With DFT (r2SCAN), we obtain for interstitial-type O defect near the boundary of non-crystalline HfO2 on non-crystalline In3GaZn2O8 (2.8 Å into the amorphous HfO2 from interface 1, bonded to 3 Hf + 1 O at charge +2, bonded to 3 Hf at charge -2) (remark: one site in one model; shallow levels aren't counted; includes a wider rearrangement of the stack; the defect moves or rebonds away from this site) an equilibrium trap charge state with EF at Ev of a-In3GaZn2O8 of 0.00 e and an equilibrium charge state at EF = EC in a-In3GaZn2O8 of -2 e.